DFT results

* C2H4 on the Si-terminated C49-TiSi2(021) surface (a < c < b): rev-vdW-DF2 ΔZPE_ads 0.05 eV, total net Bader charge summed over the adsorbate atoms -1.15 e, ΔΦ_ads at an area of 1.36 nm² per adsorbate -0.41 eV, maximum harmonic vibrational wavenumber of the adsorbate 2972 cm-1